Crystal & Space group & Method & Result \\
\hline
SrMg3(CO3)4 & R32 & r2SCAN shifted to the HSE06 gap & refractive index at 589 nm (E ⊥ c) 1.69; n (E ∥ c, λ = 589 nm) 1.52 \\
Mn3Ta2O8 & I41/a & r2SCAN+U shifted to the HSE06 gap & refractive index at 589 nm (E ⊥ c) 2.16; n (E ∥ c, λ = 589 nm) 2.18 \\
KNb3O6(TeO3)2 & Pbcm & r2SCAN shifted to the HSE06 gap & n_a(589 nm) 2.17; refractive index along the b axis at 589 nm 2.09; n (E ∥ c, λ = 589 nm) 2.21 \\
C16H14O2 & P21212 & r2SCAN+rVV10 shifted to the HSE06 gap & n_a(589 nm) 1.67; refractive index along the b axis at 589 nm 2.02; n (E ∥ c, λ = 589 nm) 1.79 \\
Zr3Br2Cl4 & P3m1 & r2SCAN+rVV10 shifted to the HSE06 gap & refractive index at 589 nm (E ⊥ c) 5.11; n (E ∥ c, λ = 589 nm) 2.42 \\
Sr2HoPaBi4 & P2/m & r2SCAN+rVV10 shifted to the HSE06 gap & refractive index at 589 nm nearly parallel to a* 3.22; refractive index along the b axis at 589 nm 3.88; refractive index at 589 nm at 4° to the c axis 3.46 \\
Cs2LiPdF6 & C2/m & r2SCAN shifted to the HSE06 gap & refractive index along the b axis at 589 nm 1.59; refractive index at 589 nm in a direction 11° from the a axis 1.61; refractive index at 589 nm at 11° to the c axis 1.65 \\
Cs3SmP2S8 & P21/c & r2SCAN+rVV10 shifted to the HSE06 gap & refractive index at 589 nm at 50° to the c axis 2.13; refractive index along the b axis at 589 nm 2.16; refractive index at 589 nm in a direction 10° from the a axis 2.19 \\
C13H16N4O4S & P-1 & r2SCAN+rVV10 shifted to the HSE06 gap & refractive index at 589 nm in a direction 46° from the a axis 1.69; refractive index for 589 nm light polarised at an angle of 43° to the b-axis 1.85; refractive index at 589 nm at 13° to the c axis 2.00 \\
VI2Br & C2/m & r2SCAN+U+rVV10 shifted to the HSE06 gap & refractive index at 589 nm at 40° to the c axis 2.28; refractive index at 589 nm in a direction 20° from the a axis 2.31; refractive index along the b axis at 589 nm 3.83 \\
Li3Sc3ZrSe8 & R-3m & r2SCAN shifted to the HSE06 gap & refractive index at 589 nm (E ⊥ c) 3.32; n (E ∥ c, λ = 589 nm) 2.79 \\
Sn(AsO4)F & Pnma & r2SCAN shifted to the HSE06 gap & n_a(589 nm) 1.69; refractive index along the b axis at 589 nm 1.73; n (E ∥ c, λ = 589 nm) 1.74 \\
BaBiO3 & R3 & r2SCAN shifted to the HSE06 gap & refractive index at 589 nm (E ⊥ c) 2.35; n (E ∥ c, λ = 589 nm) 2.14 \\
TlSc5S8 & C2/m & r2SCAN shifted to the HSE06 gap & refractive index at 589 nm at 32° to the c axis 2.68; refractive index at 589 nm in a direction 47° from the a axis 2.80; refractive index along the b axis at 589 nm 2.82 \\
Na3AgHf2Se6 & C2/m & r2SCAN shifted to the HSE06 gap & refractive index along c* at a wavelength of 589 nm 2.69; refractive index along the b axis at 589 nm 3.13; n_a(589 nm) 3.18 \\
LiY3SiS7 & P63 & r2SCAN shifted to the HSE06 gap & refractive index at 589 nm (E ⊥ c) 2.62; n (E ∥ c, λ = 589 nm) 2.63 \\
Y2CrTiO6 & P21/c & r2SCAN+U shifted to the HSE06 gap & refractive index at 589 nm at 24° to the c axis 2.22; refractive index along the b axis at 589 nm 2.24; refractive index at 589 nm in a direction 60° from the a axis 2.25 \\
Rb2XeF8 & Imm2 & r2SCAN shifted to the HSE06 gap & n_a(589 nm) 1.72; refractive index along the b axis at 589 nm 1.74; n (E ∥ c, λ = 589 nm) 1.70 \\
Rb2KMnO4 & Imm2 & r2SCAN+U shifted to the HSE06 gap & n_a(589 nm) 1.75; refractive index along the b axis at 589 nm 1.76; n (E ∥ c, λ = 589 nm) 1.76 \\
C4H8N16O2 & P-1 & r2SCAN+rVV10 shifted to the HSE06 gap & refractive index at 589 nm at 21° to the c axis 1.58; refractive index for 589 nm light polarised at an angle of 56° to the b-axis 2.02; refractive index at 589 nm in a direction 26° from the a axis 2.94 \\
C13H19ClGeN2 & P-1 & r2SCAN+rVV10 shifted to the HSE06 gap & refractive index at 589 nm at 45° to the c axis 1.73; refractive index at 589 nm in a direction 49° from the a axis 2.02; refractive index for 589 nm light polarised at an angle of 30° to the b-axis 2.36 \\
C16H8BrClF3NO & P-1 & r2SCAN+rVV10 shifted to the HSE06 gap & refractive index at 589 nm in a direction 19° from the a axis 1.54; refractive index at 589 nm at 10° to the c axis 1.99; principal refractive index at 589 nm approximately along b* 2.38 \\
LaBi3O4I4 & Amm2 & r2SCAN shifted to the HSE06 gap + spin-orbit coupling & n_a(589 nm) 3.08; refractive index along the b axis at 589 nm 3.07; n (E ∥ c, λ = 589 nm) 2.70 \\
PaIBr3 & C2/m & r2SCAN+rVV10 shifted to the HSE06 gap & refractive index at 589 nm nearly parallel to a* 1.89; refractive index along the b axis at 589 nm 1.97; refractive index at 589 nm at 4° to the c axis 2.00 \\